First-principles data

- a-InGaZnO₄ (low density, 4.75 g/cc), O atom (of a hydroxyl; neighbours Ga at 1.94 Å (which has 4 O), Zn at 2.07 Å (4 O), Zn at 2.44 Å (5 O); H at 0.990 Å; 0.99 Å from the defect) at interstitial H (charge -1; as a hydroxyl; nearest metals Ga at 2.4 Å, Ga at 2.5 Å, Zn at 2.5 Å, Zn at 3.2 Å and In at 3.4 Å): DFT-r2SCAN (remark: such values missed their lab check; a learned potential made the glass; metals trap two of the electrons, and in HSE06 such forms are almost never as stable as charge +1; includes a lasting rearrangement of the glass) ¹⁷O C_Q -4.48 MHz, EFG asymmetry parameter η 0.84